Simulation summary

## (0001) surface of ruthenium with all fcc hollow sites occupied by hydrogen atoms, reaction HfCp(NMe2)3 → Hf(C5H5)(NMe2)2* + NMe2* (HfCp(NMe2)3 = (cyclopentadienyl)tris(dimethylamido)hafnium), 1.01 nm² surface unit cell
RPBE//r²SCAN+rVV10 results
remark: r2SCAN+rVV10 missed its lab check on barriers; a lower path may exist; crowded by its periodic images
ETS relative to the separated reactants: 3.71 eV